| Formula | Case | Functional | Remark | Energy required to remove 3 H as free atoms, with the charge staying at 0 [eV] | Dissociation energy into 3 free H atoms, Fermi level at the CBM of GaN [eV] |
|---|---|---|---|---|---|
| V_GaH_3 complex near the Al$_2$O$_3$/GaN(0001) interface | 3.4 Å into the GaN from interface 1, the Ga face, (0001), of GaN against Al2O3 | DFT-HSE06 | one site in one model; includes a wider rearrangement of the stack; not checked against measurements | 14.44 | 9.79 |